MS1 run on RbRhS2 (R3m) finished: hole mass (harmonic mean over directions) = 1.353 m_e
BEEF-vdW run on Ga₄Se₂TeS₃ (P1) finished: hole mass (harmonic mean over directions) = 0.885 m_e, energy of mixing from Ga2SeTe2 and Ga2SeS2 in the Imm2 structure = 20.84 meV/atom
r2SCAN+D4 run on silver metaphosphate (AgPO₃) (C2/m) finished: hole mass (harmonic mean over directions) = 1.138 m_e
r2SCAN run on NaAuS₂ (P4/mbm) finished: hole mass (harmonic mean over directions) = 0.964 m_e